Calculations on C5H6OS2 in P21/c with r2SCAN+rVV10 yield a pressure coefficient of the band gap dE_g/dP of -122 meV/GPa, a computed band-gap deformation potential dE_g/d ln V of 1.37 eV, a computed direct-gap volume deformation potential a_V of 1.06 eV and a K of 11.2 GPa.
With r2SCAN+rVV10, we obtain for CoTaS4 in Pmn21 a pressure coefficient of the band gap dE_g/dP of -81.0 meV/GPa, a computed band-gap deformation potential dE_g/d ln V of 2.63 eV, a computed direct-gap volume deformation potential a_V of 1.71 eV and a K of 32.5 GPa.